At the PET-OMat-S+D3(BJ) (machine-learned potential) level, hexagonal MgZnSe₂ (magnesium zinc selenide) (space group P6₃mc, #186) (under biaxial strain of +2.4% in the (0001) plane) shows an energy relative to the unstrained cell of 8.280 meV/atom and a mean in-plane stress, positive in tension of 2.183 GPa.
At the r2SCAN+D3(BJ) level, trigonal SnPtS₂Se₂ (space group P3m1, #156) (uniaxial ε_[1-100] = +2.4%, ε⊥ = 0) shows an energy relative to the unstrained cell of 5.741 meV/atom and a uniaxial stress, positive in tension of 3.414 GPa.
At the PBE+D3(BJ) level, SiSe2 (space group Ibam) (+0.75% biaxial strain in the (100) plane) shows an energy relative to the unstrained cell of 0.454 meV/atom and a mean in-plane stress, positive in tension of 0.422 GPa.
According to r²SCAN, delafossite PtCoO₂ (-4.5% strain applied along the [11-20] axis) (remark: doubtful) has an energy relative to the unstrained cell of 21.95 meV/atom.